First-principles data

Task: estimate the transition-state theory on optB88-vdW//r2SCAN+rVV10 result for the reaction N-H* + HfI4 → N-HfI3* + HI at a full inhibitor layer of acetic acid (bound by AcOH + NH2* → C2H3O2* + NH3; 4.3 per nm²) on amorphous Si3N4 film surface with NH2 and NH site densities of 4.3 and 4.3 nm⁻², respectively (1.16 nm² cell, gas at 10 Pa) (remark: not checked against measurements; its edge-sharing tetrahedra may be unusually reactive; one patch of a glass that a learned potential made; the slab has a lower form; with estimated vibrations).
Answer: Arrhenius activation energy of the reaction from the adsorbed state (250 °C) 1.70 eV, log10 of the rate constant of the reaction from the adsorbed state in s⁻¹ (250 °C) -3.2, log10 of the reverse rate constant in s⁻¹ (250 °C) 8.5 and log10 of the reaction probability per collision (250 °C) -9.4

Q: What does transition-state theory on optB88-vdW//r2SCAN+rVV10 give for the reaction HfCp(NMe2)3 → C11H22HfN3* + H* (by C-H scission; HfCp(NMe2)3 = (cyclopentadienyl)tris(dimethylamido)hafnium) at a full inhibitor layer of trimethoxy(phenyl)silane (bound by SiPh(OMe)3 → SiC9H13O3* + ½ H2; 1.3 per nm²), less one molecule per cell, on pristine W(110) (1.48 nm² cell, gas at 10 Pa) (remark: not checked against measurements; an unconfirmed saddle; with estimated vibrations)?
A: The Arrhenius activation energy of the reaction from the adsorbed state (250 °C) is 0.55 eV, the log10 of the rate constant of the reaction from the adsorbed state in s⁻¹ (250 °C) is 7.8 and the log10 of the reaction probability per collision (250 °C) is -0.4.

Task: estimate the transition-state theory on HSE06-D3(BJ)//r2SCAN+rVV10 result for the reaction [C4H9O3P]H* + Mo(NtBu)2(NMe2)2 → [C4H9O3P]Mo(NtBu)2(NMe2)* + HNMe2 (Mo(NtBu)2(NMe2)2 = bis(tert-butylimido)bis(dimethylamido)molybdenum) at a full inhibitor layer of butylphosphonic acid (bound by BuPO3H2 + OH* → PC4H10O3* + H2O; 3.4 per nm²), less one molecule per cell, on OH-terminated amorphous SiO2 (4.1 OH nm⁻²) (1.45 nm² cell, gas at 10 Pa) (remark: not checked against measurements; a lower path may exist; from a constrained structure, not a true saddle; one patch of a glass that a learned potential made; the slab has a lower form; the top may be a constrained point on the way into the layer; with estimated vibrations).
Answer: Arrhenius activation energy of the reaction from the adsorbed state (250 °C) 0.43 eV, log10 of the rate constant of the reaction from the adsorbed state in s⁻¹ (250 °C) 3.6 and log10 of the reaction probability per collision (250 °C) -6.8

Q: What does transition-state theory on optB88-vdW//r2SCAN+rVV10 give for the reaction Ru(PhEt)(Et-chd) → C16H21Ru* + H* (by C-H scission; Ru(PhEt)(Et-chd) = (1-ethyl-1,4-cyclohexadiene)(ethylbenzene)ruthenium) on pristine Mo(110) (1.12 nm² cell, gas at 10 Pa) (remark: r2SCAN+rVV10 missed its lab check on sticking probabilities; crowded by its periodic images; the adsorbed molecule has a nearly broken bond)?
A: The Arrhenius activation energy of the reaction from the adsorbed state (250 °C) is 0.24 eV and the log10 of the rate constant of the reaction from the adsorbed state in s⁻¹ (250 °C) is 11.4.

Task: estimate the transition-state theory on r2SCAN+rVV10 result for the reaction Hf(NMe2)4 → C8H23HfN4* + H* (by C-H scission; Hf(NMe2)4 = tetrakis(dimethylamido)hafnium) at a full inhibitor layer of 1,2,4-triazole (bound by triazole → C2H2N3* + ½ H2; 5.4 per nm²), less one molecule per cell, on bare Cu(111) (1.48 nm² cell, gas at 10 Pa) (remark: not checked against measurements; the inhibitors move aside, over an unknown barrier; with estimated vibrations).
Answer: Arrhenius activation energy of the reaction from the adsorbed state (250 °C) 0.52 eV, log10 of the prefactor of the reaction from the adsorbed state in s⁻¹ (250 °C) 13.1, log10 of the rate constant of the reaction from the adsorbed state in s⁻¹ (250 °C) 8.1, log10 of the reverse rate constant in s⁻¹ (250 °C) 3.3 and log10 of the reaction probability per collision (250 °C) -0.3

Q: What does transition-state theory on r2SCAN+rVV10 give for the reaction Mo(NtBu)2(NMe2)2 → Mo(NtBu)2(NMe2)* + NMe2* (Mo(NtBu)2(NMe2)2 = bis(tert-butylimido)bis(dimethylamido)molybdenum) at a full inhibitor layer of bis(dimethylamino)dimethylsilane (bound by SiMe2(NMe2)2 → SiC4H12N* + C2H6N*; 1.1 per nm²), less one molecule per cell, on clean TiN(100) surface (1.78 nm² cell, gas at 10 Pa) (remark: not checked against measurements; an unconfirmed saddle; with estimated vibrations)?
A: The Arrhenius activation energy of the reaction from the adsorbed state (250 °C) is 1.74 eV, the log10 of the prefactor of the reaction from the adsorbed state in s⁻¹ (250 °C) is 13.1, the log10 of the rate constant of the reaction from the adsorbed state in s⁻¹ (250 °C) is -3.7, the log10 of the reverse rate constant in s⁻¹ (250 °C) is -3.5 and the log10 of the reaction probability per collision (250 °C) is 0.0.

Task: estimate the transition-state theory on rev-vdW-DF2//r2SCAN+rVV10 result for the reaction SiMe3(NMe2) → C5H14NSi* + H* (by C-H scission; SiMe3(NMe2) = (dimethylamino)trimethylsilane) on pristine Ru(10-10) (0.92 nm² cell, gas at 10 Pa) (remark: this method missed its lab check on sticking probabilities; its electronic state is in doubt; r2SCAN+rVV10's magnetism here may be an artefact).
Answer: Arrhenius activation energy of the reaction from the adsorbed state (250 °C) 0.26 eV, log10 of the rate constant of the reaction from the adsorbed state in s⁻¹ (250 °C) 10.2, log10 of the reverse rate constant in s⁻¹ (250 °C) 4.6 and log10 of the reaction probability per collision (250 °C) 0.0

Task: estimate the transition-state theory on rev-vdW-DF2//r2SCAN+rVV10 result for the reaction Ru(tmm)(CO)3 → Ru(tmm)(CO)2* + CO (Ru(tmm)(CO)3 = tricarbonyl(trimethylenemethane)ruthenium) on OH-terminated amorphous Al2O3 (7.2 OH nm⁻²) (1.11 nm² cell, gas at 10 Pa) (remark: this method missed its lab check on sticking probabilities; a lower path may exist; one patch of a glass that a learned potential made; the slab has a lower form).
Answer: Arrhenius activation energy of the reaction from the adsorbed state (250 °C) 1.52 eV, log10 of the rate constant of the reaction from the adsorbed state in s⁻¹ (250 °C) -1.5, log10 of the reverse rate constant in s⁻¹ (250 °C) 7.9 and log10 of the reaction probability per collision (250 °C) -13.5

Task: estimate the transition-state theory on ωB97M-V//r2SCAN+rVV10 result for the reaction O-H* + HfCl4 → O-HfCl3* + HCl at a full inhibitor layer of acetylacetone (enol) (bound by Hacac + OH* → C5H7O2* + H2O; 3.0 per nm²), less one molecule per cell, on hydroxylated monoclinic ZrO2(-111), with 4.5 bridging OH per nm² (1.33 nm² cell, gas at 10 Pa) (remark: not checked against measurements; a lower path may exist; from a constrained structure, not a true saddle; the reference layer relaxed to a lower form; the top may be a constrained point on the way into the layer; with estimated vibrations).
Answer: Arrhenius activation energy of the reaction from the adsorbed state (250 °C) 1.03 eV, log10 of the rate constant of the reaction from the adsorbed state in s⁻¹ (250 °C) 3.5 and log10 of the reaction probability per collision (250 °C) 0.0

Task: estimate the transition-state theory on optB88-vdW//r2SCAN+rVV10 result for the reaction O-H* + Ru(EtCp)2 → O-Ru(EtCp)* + EtCpH (Ru(EtCp)2 = bis(ethylcyclopentadienyl)ruthenium) at a full inhibitor layer of pyridine (bound by pyridine + H* → C5H6N*; 1.4 per nm²) on OH-terminated amorphous TiO2 (4.1 OH nm⁻²) (1.46 nm² cell, gas at 10 Pa) (remark: not checked against measurements; one patch of a glass that a learned potential made; the reference layer relaxed to a lower form; with estimated vibrations).
Answer: Arrhenius activation energy of the reaction from the adsorbed state (250 °C) 2.15 eV, log10 of the rate constant of the reaction from the adsorbed state in s⁻¹ (250 °C) -8.0, log10 of the reverse rate constant in s⁻¹ (250 °C) 6.0, Arrhenius activation energy of desorption of the gaseous product (250 °C) 0.96 eV, log10 of the rate constant of desorption of the gaseous product in s⁻¹ (250 °C) 9.0 and log10 of the reaction probability per collision (250 °C) -15.9

Q: What does transition-state theory on ωB97M-V//r2SCAN+rVV10 give for the reaction O-H* + PH3 → O-PH2* + H2 on amorphous HfO2 with 6.7 OH per nm² (1.19 nm² cell, gas at 10 Pa) (remark: r2SCAN+rVV10 missed its lab check on sticking probabilities; a lower path may exist; one patch of a glass that a learned potential made; with estimated vibrations)?
A: The Arrhenius activation energy of the reaction from the adsorbed state (250 °C) is 2.57 eV, the log10 of the rate constant of the reaction from the adsorbed state in s⁻¹ (250 °C) is -13.2, the log10 of the reverse rate constant in s⁻¹ (250 °C) is -5.3 and the log10 of the reaction probability per collision (250 °C) is -23.4.

Task: estimate the transition-state theory on optB88-vdW//r2SCAN+rVV10 result for the reaction butanal → C4H7O* + H* (by C-H scission) on pristine Pt(111) (1.07 nm² cell, gas at 10 Pa) (remark: r2SCAN+rVV10 missed its lab check on sticking probabilities; its electronic state is in doubt).
Answer: Arrhenius activation energy of the reaction from the adsorbed state (250 °C) 0.11 eV, log10 of the rate constant of the reaction from the adsorbed state in s⁻¹ (250 °C) 11.4, log10 of the reverse rate constant in s⁻¹ (250 °C) 2.7 and log10 of the reaction probability per collision (250 °C) -0.8

Task: estimate the transition-state theory on r2SCAN+rVV10 result for the reaction Hf(NMe2)4 → C8H23HfN4* + H* (by C-H scission; Hf(NMe2)4 = tetrakis(dimethylamido)hafnium) at a full inhibitor layer of acetic acid (bound by AcOH → C2H3O2* + ½ H2; 6.8 per nm²) on pristine Co(0001) (1.47 nm² cell, gas at 10 Pa) (remark: not checked against measurements; the inhibitors move aside, over an unknown barrier; with estimated vibrations).
Answer: Arrhenius activation energy of the reaction from the adsorbed state (250 °C) 1.85 eV, log10 of the prefactor of the reaction from the adsorbed state in s⁻¹ (250 °C) 9.9, log10 of the rate constant of the reaction from the adsorbed state in s⁻¹ (250 °C) -7.9 and log10 of the reaction probability per collision (250 °C) -23.5